Simulation summary

Within DFT-r2SCAN, LaPtSn$_3$ in P2$_1$/m, No. 11 is found to have a states at Fermi level with spin-orbit coupling of 0.33 per eV per atom.